First-principles data

Calculations on ZrWO5 (Pm) (+2% biaxial strain in the (001) plane, other dimensions held) with r2SCAN yield a hole effective mass (harmonic mean over directions) of 2.056 m0 and a mean biaxial stress (tension positive) of 6.864 GPa.
Calculations on Sr2CaMoO6 (Fm-3m, No. 225) with GLLB-SC (remark: doubtful) yield a hole effective mass (harmonic mean over directions) of 1.992 m0.